Computed values

GGA-PBEsol predicts that nickel-vacancy-assisted migration of nickel-site germanium in fcc Ni (path: the lowest for long-range travel) (remark: the same calculation in RPBE missed its lab check) has a lowest principal value of the saddle's elastic dipole less the ground state's orientation average (positive if it expands the crystal) of -0.8 eV, a middle principal value of the saddle's elastic dipole less the ground state's orientation average (positive if it expands the crystal) of 0.4 eV and a highest principal value of the saddle's elastic dipole less the ground state's orientation average (positive if it expands the crystal) of 8.0 eV. GGA-PBEsol gives interstitial fluorine diffusion in cubic CdTe (path: the lowest for long-range travel, charge -1) (remark: not checked against measurements) a lowest principal value of the saddle's elastic dipole less the ground state's orientation average (positive if it expands the crystal) of -2.5 eV, a middle principal value of the saddle's elastic dipole less the ground state's orientation average (positive if it expands the crystal) of -1.9 eV and a highest principal value of the saddle's elastic dipole less the ground state's orientation average (positive if it expands the crystal) of 2.7 eV. HSE06 predicts that Au migration by the interstitial mechanism in Si2N2O (Cmc21) (path: the lowest for long-range travel along one line, charge -1) (remark: a rival form or path lies close; not checked against measurements) has a lowest principal value of the saddle's elastic dipole less the ground state's orientation average (positive if it expands the crystal) of -3.6 eV, a middle principal value of the saddle's elastic dipole less the ground state's orientation average (positive if it expands the crystal) of 1.3 eV and a highest principal value of the saddle's elastic dipole less the ground state's orientation average (positive if it expands the crystal) of 8.2 eV. r²SCAN predicts that tin-vacancy-assisted migration of tin-site tantalum in tetragonal rutile O2Sn (path: the lowest for long-range travel along one line, charge -3) (remark: not checked against measurements) has a lowest principal value of the saddle's elastic dipole less the ground state's orientation average (positive if it expands the crystal) of -10.8 eV, a middle principal value of the saddle's elastic dipole less the ground state's orientation average (positive if it expands the crystal) of -6.1 eV and a highest principal value of the saddle's elastic dipole less the ground state's orientation average (positive if it expands the crystal) of 18.3 eV. GGA-PBEsol gives Ag migration by the interstitial mechanism in cubic Y2O3 (Ia-3) (path: the lowest for long-range travel, charge +1) (remark: a rival form or path lies close; not checked against measurements) a lowest principal value of the saddle's elastic dipole less the ground state's orientation average (positive if it expands the crystal) of -7.0 eV, a middle principal value of the saddle's elastic dipole less the ground state's orientation average (positive if it expands the crystal) of 3.9 eV and a highest principal value of the saddle's elastic dipole less the ground state's orientation average (positive if it expands the crystal) of 6.3 eV. GGA-PBEsol gives nitrogen-vacancy-assisted migration of nitrogen-site sulfur in c-BN (path: the lowest for long-range travel, charge +2) (remark: the pair may not be bound; not checked against measurements) a lowest principal value of the saddle's elastic dipole less the ground state's orientation average (positive if it expands the crystal) of -10.6 eV, a middle principal value of the saddle's elastic dipole less the ground state's orientation average (positive if it expands the crystal) of 0.3 eV and a highest principal value of the saddle's elastic dipole less the ground state's orientation average (positive if it expands the crystal) of 33.6 eV. HSE06 gives interstitial calcium diffusion in zinc-blende InP (F-43m, no. 216) (path: the lowest for long-range travel, charge +2) (remark: a rival form or path lies close; the same calculation in r2SCAN missed its lab check) a lowest principal value of the saddle's elastic dipole less the ground state's orientation average (positive if it expands the crystal) of -6.1 eV, a middle principal value of the saddle's elastic dipole less the ground state's orientation average (positive if it expands the crystal) of 5.0 eV and a highest principal value of the saddle's elastic dipole less the ground state's orientation average (positive if it expands the crystal) of 5.0 eV. r²SCAN gives scandium-vacancy-assisted migration of scandium-site gallium in cubic O3Sc2 (path: the lowest for long-range travel, charge -3) (remark: a rival form or path lies close; not checked against measurements) a lowest principal value of the saddle's elastic dipole less the ground state's orientation average (positive if it expands the crystal) of -9.7 eV, a middle principal value of the saddle's elastic dipole less the ground state's orientation average (positive if it expands the crystal) of -2.8 eV and a highest principal value of the saddle's elastic dipole less the ground state's orientation average (positive if it expands the crystal) of 4.5 eV. RPBE predicts that tungsten-vacancy-assisted migration of tungsten-site gold in bcc W (path: the lowest for long-range travel) (remark: the same calculation in PBEsol missed its lab check) has a lowest principal value of the saddle's elastic dipole less the ground state's orientation average (positive if it expands the crystal) of -3.0 eV, a middle principal value of the saddle's elastic dipole less the ground state's orientation average (positive if it expands the crystal) of 3.0 eV and a highest principal value of the saddle's elastic dipole less the ground state's orientation average (positive if it expands the crystal) of 6.3 eV. HSE06 gives Mn migration by the interstitial mechanism in rhombohedral LaAlO3 (R-3c) (path: the lowest for long-range travel along one line, charge 0) (remark: rough, as the host's stress is far from linear; a rival form or path lies close; the supercell may bias an open shell's anisotropy; not checked against measurements) a lowest principal value of the saddle's elastic dipole less the ground state's orientation average (positive if it expands the crystal) of -7.2 eV, a middle principal value of the saddle's elastic dipole less the ground state's orientation average (positive if it expands the crystal) of -1.3 eV and a highest principal value of the saddle's elastic dipole less the ground state's orientation average (positive if it expands the crystal) of 23.4 eV. HSE06 predicts that aluminum-vacancy-assisted migration of aluminum-site lanthanum in zinc-blende AlAs (F-43m, no. 216) (path: the lowest for long-range travel, charge -3) (remark: not checked against measurements) has a lowest principal value of the saddle's elastic dipole less the ground state's orientation average (positive if it expands the crystal) of -12.4 eV, a middle principal value of the saddle's elastic dipole less the ground state's orientation average (positive if it expands the crystal) of 1.1 eV and a highest principal value of the saddle's elastic dipole less the ground state's orientation average (positive if it expands the crystal) of 2.5 eV. r²SCAN gives interstitial nickel diffusion in hafnon (HfO4Si) (path: the lowest for long-range travel along one line, charge +2) (remark: the supercell may bias an open shell's anisotropy; not checked against measurements) a lowest principal value of the saddle's elastic dipole less the ground state's orientation average (positive if it expands the crystal) of -1.3 eV, a middle principal value of the saddle's elastic dipole less the ground state's orientation average (positive if it expands the crystal) of 3.4 eV and a highest principal value of the saddle's elastic dipole less the ground state's orientation average (positive if it expands the crystal) of 6.5 eV. GGA-PBEsol predicts that interstitial sulfur diffusion in rock-salt MgO (path: the lowest for long-range travel within one plane, charge +2) (remark: a rival form or path lies close; not checked against measurements) has a lowest principal value of the saddle's elastic dipole less the ground state's orientation average (positive if it expands the crystal) of -14.3 eV, a middle principal value of the saddle's elastic dipole less the ground state's orientation average (positive if it expands the crystal) of -0.4 eV and a highest principal value of the saddle's elastic dipole less the ground state's orientation average (positive if it expands the crystal) of 8.9 eV. HSE06 gives Al migration by the vacancy mechanism in zinc-blende ZnS (F-43m) (path: the lowest for long-range travel, on Zn's site, paired with a vacancy of Zn, charge -1) (remark: not checked against measurements) a lowest principal value of the saddle's elastic dipole less the ground state's orientation average (positive if it expands the crystal) of -5.5 eV, a middle principal value of the saddle's elastic dipole less the ground state's orientation average (positive if it expands the crystal) of -3.9 eV and a highest principal value of the saddle's elastic dipole less the ground state's orientation average (positive if it expands the crystal) of 1.5 eV. GGA-PBEsol gives interstitial antimony diffusion in argutite (GeO2) (path: the lowest for long-range travel, charge +3) (remark: a rival form or path lies close; not checked against measurements) a lowest principal value of the saddle's elastic dipole less the ground state's orientation average (positive if it expands the crystal) of -14.7 eV, a middle principal value of the saddle's elastic dipole less the ground state's orientation average (positive if it expands the crystal) of 3.0 eV and a highest principal value of the saddle's elastic dipole less the ground state's orientation average (positive if it expands the crystal) of 11.6 eV. r²SCAN gives carbon-vacancy-assisted migration of carbon-site nitrogen in rock-salt CTa (path: the lowest for long-range travel) (remark: a rival form or path lies close; not checked against measurements) a lowest principal value of the saddle's elastic dipole less the ground state's orientation average (positive if it expands the crystal) of 4.8 eV, a middle principal value of the saddle's elastic dipole less the ground state's orientation average (positive if it expands the crystal) of 10.5 eV and a highest principal value of the saddle's elastic dipole less the ground state's orientation average (positive if it expands the crystal) of 23.6 eV. r²SCAN predicts that beryllium-vacancy-assisted migration of beryllium-site zinc in wurtzite BeO (path: the lowest for long-range travel within one plane, charge -2) (remark: a rival form or path lies close; not checked against measurements) has a lowest principal value of the saddle's elastic dipole less the ground state's orientation average (positive if it expands the crystal) of -5.3 eV, a middle principal value of the saddle's elastic dipole less the ground state's orientation average (positive if it expands the crystal) of -1.3 eV and a highest principal value of the saddle's elastic dipole less the ground state's orientation average (positive if it expands the crystal) of 6.0 eV. HSE06 predicts that zinc-vacancy-assisted migration of zinc-site scandium in B4 OZn (path: the lowest for long-range travel within one plane, charge -1) (remark: a rival form or path lies close; not checked against measurements) has a lowest principal value of the saddle's elastic dipole less the ground state's orientation average (positive if it expands the crystal) of -1.5 eV, a middle principal value of the saddle's elastic dipole less the ground state's orientation average (positive if it expands the crystal) of 2.0 eV and a highest principal value of the saddle's elastic dipole less the ground state's orientation average (positive if it expands the crystal) of 6.2 eV. r²SCAN gives interstitial silver diffusion in zinc-blende AsGa (F-43m, no. 216) (path: the lowest for long-range travel, charge +1) (remark: a rival form or path lies close; this method missed its lab check) a lowest principal value of the saddle's elastic dipole less the ground state's orientation average (positive if it expands the crystal) of -1.1 eV, a middle principal value of the saddle's elastic dipole less the ground state's orientation average (positive if it expands the crystal) of 3.1 eV and a highest principal value of the saddle's elastic dipole less the ground state's orientation average (positive if it expands the crystal) of 3.1 eV. r²SCAN predicts that titanium-vacancy-assisted migration of titanium-site vanadium in rock-salt NTi (Fm-3m, no. 225) (path: the lowest for long-range travel) (remark: a rival form or path lies close; not checked against measurements) has a lowest principal value of the saddle's elastic dipole less the ground state's orientation average (positive if it expands the crystal) of 4.7 eV, a middle principal value of the saddle's elastic dipole less the ground state's orientation average (positive if it expands the crystal) of 4.7 eV and a highest principal value of the saddle's elastic dipole less the ground state's orientation average (positive if it expands the crystal) of 25.0 eV.